{"compound": "sodium chromate", "space_group": "Cmcm", "method": "r2SCAN", "constant-volume specific heat capacity at 298 K [kJ/(kg K)]": 0.823}
{"compound": "Mg6MnVO8", "space_group": "P4/mmm", "method": "r2SCAN+U", "constant-volume specific heat capacity at 298 K [kJ/(kg K)]": 0.801}